Calculated properties

DFT-PBEsol predicts that the titanium boride TiB2 (P6/mmm) (AlB2-type, uniaxial tension along [0001], other stress components relaxed) has a true tensile stress (at 1% tensile strain) of 4.35 GPa, a true tensile stress (at 2.5% tensile strain) of 10.6 GPa, a true tensile stress (at 5% tensile strain) of 20.2 GPa, a true tensile stress (at 7.5% tensile strain) of 28.8 GPa, a true tensile stress (at 10% tensile strain) of 36.5 GPa and a true tensile stress (at 12.5% tensile strain) of 43.1 GPa.
RPBE predicts that an ordered alloy with rhodium at a site fraction x = 1/16 on the copper sublattice of Cu (Fm-3m) (Cu15Rh (neutral, Im-3m), loaded in tension along [110] with the transverse and shear stresses relaxed) has a true tensile stress (at 1% tensile strain) of 1.19 GPa, a true tensile stress (at 2.5% tensile strain) of 2.70 GPa, a true tensile stress (at 5% tensile strain) of 4.21 GPa, a true tensile stress (at 6.2% tensile strain) of 4.59 GPa, a true tensile stress (at 7.5% tensile strain) of 4.71 GPa and a true tensile stress (at 8.8% tensile strain) of 4.67 GPa.
RPBE predicts that IrAl3 (P63/mmc) (Na3As-type structure, in tension along [10-10], other stresses relaxed) has a true tensile stress (at 1% tensile strain) of 0.72 GPa, a true tensile stress (at 2.5% tensile strain) of 1.93 GPa, a true tensile stress (at 5% tensile strain) of 3.36 GPa, a true tensile stress (at 7.5% tensile strain) of 5.03 GPa, a true tensile stress (at 8.8% tensile strain) of 6.09 GPa and a true tensile stress (at 10% tensile strain) of 7.15 GPa.
RPBE gives an ordered alloy with beryllium at a site fraction x = 1/16 on the molybdenum sublattice of Mo (Im-3m) (Mo15Be cell in Pm-3m, no net charge, uniaxial-stress tension in [100], other stress components zero) a true tensile stress (at 1% tensile strain) of 3.11 GPa, a true tensile stress (at 2.5% tensile strain) of 7.42 GPa, a true tensile stress (at 5% tensile strain) of 13.6 GPa, a true tensile stress (at 7.5% tensile strain) of 18.5 GPa, a true tensile stress (at 10% tensile strain) of 22.0 GPa and a true tensile stress (at 11.2% tensile strain) of 22.9 GPa.
RPBE gives the niobium phosphide NbP (I41md) (NbAs-type, uniaxial tension along [001], other stress components relaxed) a true tensile stress (at 30% tensile strain) of 32.6 GPa, a true tensile stress (at 32.5% tensile strain) of 33.0 GPa, a true tensile stress (at 35% tensile strain) of 32.9 GPa and a true tensile stress (at 37.5% tensile strain) of 32.2 GPa.
RPBE gives PtAl2 intermetallic (Fm-3m) (fluorite-type structure, uniaxial strain normal to (100), lateral lattice fixed) a true tensile stress (at 18% tensile strain) of 18.9 GPa, a true tensile stress (at 21% tensile strain) of 20.8 GPa and a true tensile stress (at 24% tensile strain) of 22.3 GPa.
RPBE gives the titanium oxide TiO2 (P42/mnm) (rutile-type, [110] uniaxial tension, all other stress components relaxed) (remark: past the first instability in r2SCAN) a true tensile stress (at 15% tensile strain) of 21.7 GPa and a true tensile stress (at 17.5% tensile strain) of 21.0 GPa.
DFT-PBEsol gives Ni3Sn4 intermetallic (C2/m) (Ni3Sn4-type structure, b < c < a setting, β = 105°, uniaxial tension along [001], all other stress components relaxed) a true tensile stress (at 11.2% tensile strain) of 7.27 GPa and a true tensile stress (at 12.5% tensile strain) of 6.44 GPa.
DFT-r2SCAN gives Ag (Fm-3m) (under [111] uniaxial tensile stress) (remark: past the first instability in r2SCAN) a true tensile stress (at 22.5% tensile strain) of 12.3 GPa, a true tensile stress (at 23.8% tensile strain) of 12.1 GPa and a true tensile stress (at 25% tensile strain) of 11.8 GPa.
DFT-r2SCAN predicts that Co (Fm-3m) (under [110] uniaxial tensile stress) has a true tensile stress (at 1% tensile strain) of 2.77 GPa, a true tensile stress (at 2.5% tensile strain) of 6.07 GPa and a true tensile stress (at 5% tensile strain) of 9.90 GPa.
RPBE gives TiAl intermetallic (P4/mmm) (CuAu-type (L1_0), uniaxial strain along the (001) plane normal, no lateral relaxation) (remark: past the first instability in r2SCAN) a true tensile stress (at 6% tensile strain) of 8.83 GPa, a true tensile stress (at 9% tensile strain) of 12.4 GPa, a true tensile stress (at 12% tensile strain) of 15.3 GPa, a true tensile stress (at 15% tensile strain) of 17.7 GPa, a true tensile stress (at 18% tensile strain) of 19.8 GPa and a true tensile stress (at 21% tensile strain) of 21.6 GPa.
DFT-r2SCAN predicts that the molybdenum silicide MoSi2 (P6222) (C40 crystal, stretched in the [0001] direction, cell otherwise free to relax) (remark: treated as a metal, though r2SCAN gives it a small gap; past the first instability in r2SCAN) has a true tensile stress (at 15% tensile strain) of 31.1 GPa, a true tensile stress (at 17.5% tensile strain) of 33.2 GPa, a true tensile stress (at 20% tensile strain) of 34.8 GPa, a true tensile stress (at 22.5% tensile strain) of 35.8 GPa, a true tensile stress (at 25% tensile strain) of 36.4 GPa and a true tensile stress (at 27.5% tensile strain) of 36.5 GPa.
DFT-PBEsol predicts that an ordered alloy with beryllium at a site fraction x = 1/16 on the tungsten sublattice of W (Im-3m) (W15Be cell in Pm-3m, no net charge, uniaxial-stress tension in [100], other stress components zero) has a true tensile stress (at 1% tensile strain) of 3.76 GPa, a true tensile stress (at 2.5% tensile strain) of 8.90 GPa, a true tensile stress (at 5% tensile strain) of 16.1 GPa, a true tensile stress (at 7.5% tensile strain) of 21.3 GPa, a true tensile stress (at 10% tensile strain) of 24.1 GPa and a true tensile stress (at 12.5% tensile strain) of 25.1 GPa.
DFT-r2SCAN predicts that the nickel silicide NiSi (Pnma) (isostructural with MnP, axes chosen so that b < a < c, one-dimensional strain normal to (010), lateral dimensions held constant) (remark: not well converged with the k-mesh, so an early peak may not be real; past the first instability in r2SCAN) has a true tensile stress (at 37.5% tensile strain) of 36.5 GPa.
DFT-PBEsol predicts that the potassium tantalum oxide KTaO3 (Pm-3m) (cubic perovskite, uniaxial tension along [110], lateral stresses relaxed) (remark: past the first instability in r2SCAN) has a true tensile stress (at 45% tensile strain) of 57.6 GPa.
DFT-r2SCAN predicts that the ruthenium silicide RuSi (Pm-3m) ([100] tensile test at a constant confining pressure of 8 GPa, other stresses relaxed, stress and strain measured from the hydrostatically compressed state) (remark: past the first instability in r2SCAN) has a true tensile stress (at 10% tensile strain) of 31.9 GPa, a true tensile stress (at 10.9% tensile strain) of 32.1 GPa, a true tensile stress (at 12.5% tensile strain) of 31.4 GPa and a true tensile stress (at 15% tensile strain) of 29.9 GPa.
DFT-r2SCAN gives CdSe (F-43m) (in tension along [111], other stresses relaxed) a true tensile stress (at 1% tensile strain) of 0.60 GPa, a true tensile stress (at 2.5% tensile strain) of 1.52 GPa, a true tensile stress (at 5% tensile strain) of 3.10 GPa, a true tensile stress (at 7.5% tensile strain) of 4.71 GPa, a true tensile stress (at 10% tensile strain) of 6.24 GPa and a true tensile stress (at 12.5% tensile strain) of 7.58 GPa.
DFT-r2SCAN gives the beryllium telluride BeTe (F-43m) (under [111] uniaxial tensile stress) a true tensile stress (at 1% tensile strain) of 1.19 GPa, a true tensile stress (at 2.5% tensile strain) of 2.88 GPa, a true tensile stress (at 5% tensile strain) of 5.44 GPa, a true tensile stress (at 7.5% tensile strain) of 7.56 GPa, a true tensile stress (at 10% tensile strain) of 9.08 GPa and a true tensile stress (at 12.5% tensile strain) of 9.76 GPa.
DFT-r2SCAN gives an ordered alloy with titanium at a site fraction x = 1/16 on the ruthenium sublattice of Ru (P63/mmc) (Ru15Ti (P-6m2), uncharged cell, stretched in the [0001] direction with all other strains free to relax) (remark: run without spin, though a magnetic state lies lower at the highest stress) a true tensile stress (at 1% tensile strain) of 5.24 GPa, a true tensile stress (at 2.5% tensile strain) of 12.5 GPa, a true tensile stress (at 5% tensile strain) of 22.8 GPa, a true tensile stress (at 7.5% tensile strain) of 31.3 GPa, a true tensile stress (at 10% tensile strain) of 36.3 GPa and a true tensile stress (at 12.5% tensile strain) of 36.7 GPa.